DFT results

[B2GP-PLYP-D3(BJ)//ωB97X-D3(BJ)] gas-phase dissociative ionization e⁻ + nBuNH2 → CH3CH2CH2CHNH2 + H⁺ + 2 e⁻, parent molecule: butylamine (remark: this method's mean absolute error is over its lab check's limit): thermochemical threshold energy at 0 K = 17.37 eV
[PBEsol (partly with r2SCAN force constants) + T-matrix and Boltzmann transport] bixbyite indium sesquioxide, C_O, RTA at 300 K, 1×10²⁰ cm⁻³ defects in the +4 charge state, C displaced on relaxation into an interstitial–vacancy-like pair, without phonon–carrier scattering (remark: the same calculation in r2SCAN missed its lab check on dopants that give free carriers; the defect's scattering is probably a little low; the change in the bonds probably reaches beyond the atoms calculated; rough, as an atom is too loosely held to be harmonic): phonon frequency (below which 50% of the heat is carried) = 1.1 THz, phonon mean free path (below which 50% of the heat is carried) = 160 nm
[PBE0-D3(BJ)//ωB97X-D3(BJ)] intermediate of the gas-phase protolysis Pt(MeCp)(CH3)3 + HCl → Pt(MeCp)(CH3)2Cl + CH4, singlet electronic state, Pt still bonded to C and H newly bonded to C, no other reacting bonds present (remark: not checked against measurements): enthalpy at 298 K relative to the separated reactants = 105.2 kJ/mol
[HSE06 on r2SCAN geometries] Zn-site-doped ZnO (P63mc, [Ti]/([Ti]+[Zn]) = 6.25%, N_Ti = 2.6×10²¹ cm⁻³), without spin-orbit coupling, periodic arrangement of neutral dopant atoms, undoped bulk r2SCAN cell dimensions (remark: not checked against measurements): shift on doping of the lowest level into which the valence band edge splits (majority spin) = -0.634 eV, spectral weight of the lowest level into which the valence band edge splits (majority spin) = 8 %, shift on doping of the second-lowest level into which the valence band edge splits (majority spin) = -0.050 eV, spectral weight of the second-lowest level into which the valence band edge splits (majority spin) = 74 %
[r2SCAN-D4/SMD//B3LYP-D4] B–O bond scission by F⁻(aq) in the B(OH)F–OSi(OH)3 cluster model of borosilicate glass, extra explicit waters: 3, etchant: 1 M, mechanism: associative (remark: this method missed its lab check): Gibbs energy of the reactant complex relative to the separated reactants (25 °C) = -15.1 kJ/mol, Gibbs energy of the first transition state relative to the separated reactants (B-F forms, 25 °C) = 2.4 kJ/mol, Gibbs energy of the intermediate relative to the separated reactants (adduct, 25 °C) = -37.0 kJ/mol, Gibbs energy of the product complex relative to the separated reactants (25 °C) = -30.3 kJ/mol
[rev-vdW-DF2 with HSE06 band edges] hafnium dioxide (Pca21), N_O, Wyckoff 4a site with 3 Hf + 1 O neighbours, mean distance 2.21 Å, chemical potentials set to the elemental phases (remark: not checked against measurements): formation energy with Fermi level in mid gap = 4.46 eV, most stable charge with Fermi level in mid gap = -1 e
[HISS] alpha-quartz silicon dioxide, O_i, M_tot = 1 μ_B at q = +1, M_tot = 0 μ_B at q = 0, metastable state at q = +1 (remark: such values missed their lab check): relaxation energy (charge +1, from the geometry of charge 0) = 1.83 eV, Huang Rhys factor (charge +1, from the geometry of charge 0) = 42, effective phonon energy (charge +1, along the +1/0 configuration coordinate) = 38 meV, relaxation energy (charge 0, from the geometry of charge +1) = 2.04 eV, Huang Rhys factor (charge 0, from the geometry of charge +1) = 44, effective phonon energy (charge 0, along the +1/0 configuration coordinate) = 41 meV
[PBEsol ΔSCF on r2SCAN+rVV10 geometries] clean a-InGaZnO4 slab, Cl atom (bonded to Cl, and to Zn of the surface) of intact adsorbed Cl2, adsorbate coverage of 0.86 per nm² (remark: its lab check passed, but had no case like this; one small patch, and a learned potential made the glass; partly dissociated, with a bond stretched by over 18%; at best metastable, as a reacted form is lower): core-level Cl 2p3/2 binding energy (from the vacuum level of the adsorbate-free surface, calibrated to one measured line) = 204.62 eV
[unimolecular rate theory on CCSD(T)//PBE0-D3(BJ)] gaseous MoO2Br, partial pressure 10 Pa in 100 Pa of N2 (remark: the same calculation in ωB97M-V missed its lab check on main-group rates; a large T1 diagnostic): log10 of an upper bound on the total one-step unimolecular decomposition rate in s⁻¹ (100 °C) = -40.0, log10 of an upper bound on the total one-step unimolecular decomposition rate in s⁻¹ (200 °C) = -29.0, log10 of an upper bound on the total one-step unimolecular decomposition rate in s⁻¹ (300 °C) = -21.8, log10 of an upper bound on the total one-step unimolecular decomposition rate in s⁻¹ (400 °C) = -16.8
[RPBE] Au_3/θ-TaN(0001):NH (1 ML, on the next N sites), lowest-energy structure found, unreacted with the surface (remark: the same calculation in r2SCAN+rVV10 missed its lab check; an idealized termination): binding energy per atom against isolated adatoms (positive if bound) = 0.72 eV, energy to detach one atom as an isolated adatom = 1.21 eV, energy per atom relative to the bulk metal = 0.97 eV, binding energy per atom against free atoms (positive if bound) = 1.48 eV
[rev-vdW-DF2] dissociation of adsorbed N2H4 into adsorbed NH2NH and H on NH-precovered Ru(0001) (9.8 NH per nm²), in-plane cell area 1.02 nm² (remark: not checked against measurements; the layer rearranges into a higher form than its reference, and a lower one may exist): reaction energy (each species adsorbed separately) = 0.44 eV
[r2SCAN-D4//ωB97X-D3(BJ)] the gas-phase dissociative ionization e⁻ + AuCl(C2H4) → AuCl⁺ + C2H4 + 2 e⁻ (remark: not checked against measurements): thermochemical threshold energy at 0 K = 12.62 eV
[LDA] polar orthorhombic (Pca21) Hf0.5Zr0.5O2 with La on 6.25% of the cation sites and compensating vacancies on 1.56% of the O sites, biaxially strained (-3%) (111) film, one Hf15Zr15La2O63 special quasi-random supercell, monodomain state, direction 1 the long axis and direction 3 the polar axis, with P measured from fluorite (remark: not checked against measurements): piezoelectric constant d33,f of a clamped film (along its normal) = -9.33 pm/V
[r2SCAN+rVV10] diamond(100)-(2×1), with one H on each dimer atom, band of the C-H stretch of CH bonded to three C (mixed with the motion of the slab's own bonds; 16 modes per cell), in-plane cell area of 1.0 nm²: harmonic wavenumber (intensity-weighted mean) = 3020 cm-1, anharmonic wavenumber (Morse estimate) = 2886 cm-1, harmonic wavenumber with D in place of H = 2225 cm-1
[rev-vdW-DF2 on r2SCAN+rVV10 geometries] a-Al2SiO5, reaction Si-O + HF → Si-F + H-O of one molecule with one Si-O bond, one reaction site chosen for a low transition state: 1.58 Å bond, attacked Si 4-fold coordinated by O, leaving O linked to 1 Si and 1 Al at 142° from the bond (remark: barely checked against measurements; a learned potential made the glass; other bonds change too; probably about 0.2 eV too low, to judge by coupled cluster on molecules; the search is unsure in glasses with a metal; the highest of 4 saddles; the H passes by way of another atom; the attacked bond doesn't fully break): transition-state energy (relative to the free gas and the empty glass) = 0.04 eV, activation barrier (from the molecule's lowest state beside the bond) = 0.73 eV
[LAK] CsCl-type YAg, geometry optimized at the r²SCAN level: ballistic conductance per area (across the (001) plane) = 0.549 ×10¹⁵ S/m², ballistic conductance per area (across the (110) plane) = 0.608 ×10¹⁵ S/m², ballistic conductance per area (across the (111) plane) = 0.625 ×10¹⁵ S/m²
[ωB97M-V//ωB97X-D3(BJ)] the gas-phase dissociative electron attachment e⁻ + InClI → InCl + I⁻ (remark: not checked against measurements): thermochemical threshold energy at 0 K = -2.15 eV
[r2SCAN+rVV10 with PBEsol's Born charges and ε∞] Hf-alloyed SrTiO3 perovskite with 1 Hf on the Ti sublattice per 4 formula units, (001)-oriented film clamped to a LaNiO3 substrate lattice, P4 phase, pseudocubic axes with a ≤ b, monodomain at 0 K and fixed strain (remark: this method missed its lab check; for one orientation of the dopants; the cell is polar, so this may be a frozen ferroelectric's response; omits the quantum motion that keeps real SrTiO3 non-polar): mean static permittivity = 48.4, static permittivity normal to the film = 39.9, static permittivity along a = 52.6, static permittivity along b = 52.6, static permittivity along c = 39.9
[r2SCAN ΔSCF on r2SCAN+rVV10 geometries] OH-covered β-Ga2O3(010) (terminal hydroxyl density 5.8 nm⁻², bridging hydroxyl density 5.8 nm⁻²), C atom (in C2H5S; bonded to 3 H and C) of the adsorbed product of the step OH* + EtSH → SEt* + H2O, adsorbate coverage of 0.73 per nm² (remark: its lab check passed, but had no case like this; the product may have lower forms): core-level C 1s binding energy (from the vacuum level of the adsorbate-free surface, calibrated to one measured line) = 289.83 eV
[harmonic transition-state theory on optB88-vdW//rev-vdW-DF2] cleavage of hydrogen from surface-bound CH3C(CH3)NCH, with CH3C(CH2)NCH and H both staying adsorbed, on CoSi2(111) terminated by silicon (remark: the same calculation in rev-vdW-DF2 missed its lab check on barriers): log10 of the forward rate constant in s⁻¹ (200 °C) = 3.1, log10 of the forward rate constant in s⁻¹ (300 °C) = 4.7, log10 of the forward rate constant in s⁻¹ (400 °C) = 5.9, log10 of the backward rate constant in s⁻¹ (300 °C, per site at unit coverages) = 7.5
[r²SCAN] a regular In-O bond near the interface of amorphous Al2O3 on amorphous InGaZnO4, 2.0 Å into the amorphous InGaZnO4 from interface 1, total charge 0, reaction: In-O + NH3 → In-NH2 + H-O (remark: one path at one site in one model; the bonds that change differ from those named; an end point may not be fully relaxed; more than one step, with one saddle converged; the path dips below its end; only H's modes are counted; not checked against measurements): zero-point correction to the forward barrier (with hydrogen) = -0.160 eV, zero-point correction to the forward barrier (with deuterium) = -0.113 eV, zero-point correction to the reverse barrier (with hydrogen) = -0.139 eV, zero-point correction to the reverse barrier (with deuterium) = -0.098 eV, zero-point correction to the reaction energy (with hydrogen) = -0.021 eV, zero-point correction to the reaction energy (with deuterium) = -0.015 eV
[PBE0-D3(BJ)//ωB97X-D3(BJ)] the gas-phase dissociative ionization e⁻ + Hf(NH2)3(NMe2) → Hf(NH2)3 + NMe2⁺ + 2 e⁻ (remark: not checked against measurements; a ground state's spin is unsure; the ion is taken intact, though it has a lower isomer): thermochemical threshold energy at 0 K = 12.56 eV
[PBE0-D3(BJ)//ωB97X-D3(BJ)] gas-phase dissociative ionization e⁻ + Mo(EtCp)(CO) → Mo(EtCp) + CO⁺ + 2 e⁻ (remark: not checked against measurements): thermochemical threshold energy at 0 K = 16.42 eV
[RPBE on rescaled rev-vdW-DF2 geometries] Zn in place of one Mo atom in the top plane of the Mo(100) surface (remark: the same calculation in rev-vdW-DF2 missed its lab check on pure metals): substitution energy (Zn taken from solid Zn, Mo returned to solid Mo) = -1.09 eV, segregation energy (from the like site 4.6 Å deep, negative if this site is favored) = -1.98 eV
[RPBE//r2SCAN+rVV10] bare AlN(10-10), reaction In (adatom) + Al (top layer) → In (top layer) + Al (adatom) (an adatom's exchange into the top layer), A = 1.23 nm² per surface cell (remark: not checked against measurements): activation barrier = 2.80 eV, reverse barrier = 0.54 eV
[HSE] H_i in a supercell of m-HfO2(010) between Mo(110) electrode slabs, within the electrode, d = 3.2 Å from interface 1, 9.4×10¹³ cm^-2 (remark: one site in one model): Bader charge of the H atom = -0.54 e
[CCSD(T)//ωB97X-D3(BJ)] gas-phase dissociation TiEtCl2 → TiCl2 + C2H5 (remark: not checked against measurements): bond dissociation energy at 0 K = 2.51 eV
[PBEsol on r2SCAN+rVV10 geometries] (Ga, P) co-doped anatase TiO2 (1 Ga_Ti + 1 P_Ti in 16 f.u.), lowest in energy of the arrangements tried, cell shape and volume relaxed, space group P1, parent anatase cell axes with a ≤ b (remark: this method missed its lab check): optical permittivity along a = 6.49, optical permittivity along b = 6.09, optical permittivity along c = 5.71
[r2SCAN+rVV10] a single B adatom on Ir(111): distance to the nearest Ir atom (at the easiest hop's saddle) = 1.93 Å, height above the clean surface's outermost atom (at the easiest hop's saddle) = 1.31 Å, Bader charge (at the easiest hop's saddle) = 0.62 e, magnitude of its Hirshfeld spin moment (at the easiest hop's saddle) = 0.00 μB
[rev-vdW-DF2//r2SCAN+rVV10] NiAl (110) surface, bare before adsorption, with 13.0 × 10¹⁴ N atoms/cm² adsorbed, reaction 1/2 N2(g) → N(surface), surface area of 0.92 nm² per cell (remark: r2SCAN+rVV10 missed its lab check; a rebuilt layer, which a real surface needn't reach): mean reaction energy (from zero up to this coverage) = -0.58 eV, mean reaction energy (from 8.7 per nm² up to this coverage) = -0.99 eV
[HISS + transition-state theory with a kT/h prefactor] near-interface oxygen vacancy in a-HfO2/a-SiO2, 2.7 Å into the amorphous HfO2 from interface 1, total charge +2, reaction: H in the O vacancy + H on a nearby anion → the vacancy + H2 (remark: one path at one site in one model; not checked against measurements): log10 of the zero-point-corrected forward rate per second (at 125 °C) = -3.3, log10 of the zero-point-corrected forward rate per second (at 400 °C) = 3.6, log10 of the zero-point-corrected reverse rate per second (at 125 °C) = 10.5, log10 of the zero-point-corrected reverse rate per second (at 400 °C) = 11.7
[HSE] magnesium aluminum oxide spinel, F_i (remark: a lower state may be missing; the host's gap may be too narrow; the guest may have taken a host atom's site; this method missed its lab check): transition level above valence band (+1/-1) = 2.75 eV, transition level below conduction band (+1/-1) = 4.43 eV